crystal & system & theory & remark & iridium 4f7/2 electron binding energy below the Fermi level after calibration against a single experimental peak [eV] & ΔBE(Ir 4f7/2) vs. the substrate peak [eV] \\
\hline
pristine Ir(111) & surface Ir atom (bonded to H and 9 Ir, and to Si of the adsorbate; 0.2 Å above the adsorbate-free surface's top heavy atom; one of 3 alike) beside reacted SiH3(NMe2) (split into C2H6NSi (on Ir) and 3 × H (on Ir)), adsorbed at an areal density of 0.98/nm² & PBEsol ΔSCF on r2SCAN+rVV10 geometries & its lab check passed, but had no case like this; other products may be lower & 60.73 & -0.08 \\